First-principles data

## ordered Ba0.5Sr0.5ZrO3 in #38
DFT-PBEsol results
longest Zr–neighbour distance in the first coordination sphere: 2.109 Å

## NaCl-type NaBr, pressurized to 1.5 GPa
DFT-PBE results
mh* (harmonic average over directions): 0.932 m0

## AlGe2TaO6 in #123
DFT-PBE results
calculated minimum direct band gap: 1.282 eV

## ordered GaP0.2As0.8 in #82
WC results
second-order elastic constant C13: 53.97 GPa
second-order elastic constant C33: 114.3 GPa
second-order elastic constant C44: 55.25 GPa
ν (Hill average): 0.255
empirically predicted hardness HV: 6.542 GPa
isotropic aggregate VP: 5.128 km s⁻¹

## bixbyite In2O3 in #206
HSE06@PBE results
calculated bandgap: 2.28 eV
observed: band gap 2.8 eV (cubic, direct)

## AlSc3O6 in #8, +0.8% [010] uniaxial strain
DFT-PBE results
energy relative to the unstrained structure: 0.515 meV atom⁻¹
longitudinal stress in uniaxial tension (+) or compression (−): 2.033 GPa

## rutile SnO2, +1.6% axial strain along [001] at fixed cross-section
MACE-MPA-0 (machine-learned potential) results
remark: without LO-TO splitting
ω_max(Γ): 691 cm^-1
observed: unstrained SnO2 (rutile, P42/mnm): highest zone-centre phonon 782 cm⁻¹ (single crystal, B2g, Raman active)

## WTaGe2Si2 in #12, ε_biax = +2% in the (010) plane
DFT-PBEsol results
lattice parameter along the a axis: 8.945 Å
b lattice parameter: 3.228 Å
c: 6.691 Å
theoretical density: 10.49 g cm⁻³
average nearest-neighbor distance ⟨dNN⟩: 2.691 Å
shortest Si–neighbor distance in the first coordination shell: 2.689 Å

## MoSTe, sheet, -1% biaxial strain in its plane
DFT-PBE results
remark: doubtful
CBM depth below vacuum: 3.28 eV

## ordered Sc0.5Ga0.5N in #123
DFT-PBEsol results
arithmetic mean of the Voigt and Reuss shear moduli: 141.7 GPa
E_Hill: 346.9 GPa
second-order elastic constant C11: 428.3 GPa
second-order elastic constant C12: 72.28 GPa
second-order elastic constant C13: 134.1 GPa
second-order elastic constant C33: 348.3 GPa

## TaGe in F-43m
SevenNet-l3i5 (machine-learned potential) results
cell volume per atom: 24.9 Å^3/atom

## rocksalt SnS in #225
DFT-r2SCAN results
isotropic aggregate VP: 4.561 km s⁻¹
shear sound speed (polycrystalline): 2.556 km s⁻¹
elastic-constant Debye temperature TD: 291.7 K
observed: SnS (Pnma): longitudinal speed of sound 3715 m/s (ultrasonic pulse echo), transverse speed of sound 1701 m/s (ultrasonic pulse echo), Debye temperature 190 K (effective lattice temperature seen by Sn, high-temperature region, 119Sn Mössbauer recoil-free fraction)

## Ga4C3 in R-3m
AM05 results
cell volume per atom: 12.4 Å^3/atom

## ordered Mg0.5Cd0.5Se0.5Te0.5 in #25
DFT-PBEsol results
remark: without LO-TO splitting
ω_max(Γ): 263 cm^-1

## ordered WSnS3Te0.5Se0.5 in #156
rVV10 results
theoretical density: 6.115 g cm⁻³
average nearest-neighbor distance ⟨dNN⟩: 2.568 Å
lattice parameter along the a axis: 3.583 Å
c: 24.52 Å
W-site bond distance averaged over the first neighbor shell: 2.523 Å

## VZr7 in #187
PET-OMat-S (machine-learned potential) results
remark: without LO-TO splitting
ω_max(Γ): 228 cm^-1

## HfSSe in #156, +0.75% [1-100] uniaxial strain
PBE+D3(BJ) results
remark: without LO-TO splitting
ω_max(Γ): 302 cm^-1

## VHfCN in #160
PET-OMat-S (machine-learned potential) results
frequency of the lowest Γ-point optical mode (negative values denote imaginary frequencies): 136.8 cm^-1

## Ag3Ta in #221, +3% [111] uniaxial strain
AM05 results
remark: doubtful
energy relative to the unstrained structure: 7.293 meV atom⁻¹

## AuLi3 in #225
DFT-PBEsol results
near-Fermi-level density of states (DOS, window half-width ≈ 0.2 eV): 0.334 states/eV per atom
mean Fermi speed: 7.187 10⁵ m/s

## Mo6Al7 in R-3m
EAM (force field) results
remark: doubtful: it relaxed to a cell whose proportions differ from the given one's by over 8%
cell volume per atom: 16.2 Å^3/atom

## β-NiZn in Pm-3m
revTPSS results
near-Fermi-level density of states (DOS, window half-width ≈ 0.2 eV): 0.563 states/eV per atom
mean Fermi speed: 4.540 10⁵ m/s

## CsCl-type CsBr, +2.4% biaxial strain parallel to (110), zero out-of-plane strain
DFT-PBEsol results
frequency of the lowest Γ-point optical mode (negative values denote imaginary frequencies): 54.16 cm^-1
one-third of the trace of the high-frequency dielectric tensor: 3.082
observed: unstrained CsBr (CsCl structure, Pm-3m): electronic permittivity 2.78 (290 K)

## SnHf3O8 in #10, pressurized to 3 GPa
DFT-HSE06 results
calculated bandgap: 4.71 eV